PBE+D3(BJ) predicts that a nanosheet of GeS$_2$ (germanium disulphide) (P4$_2$/nmc) (layer count 2) has an ionization potential of 5.63 eV.